DFT-r2SCAN gives MgGeTeO6 (P312, #149) a V/N of 9.9 Å³/atom.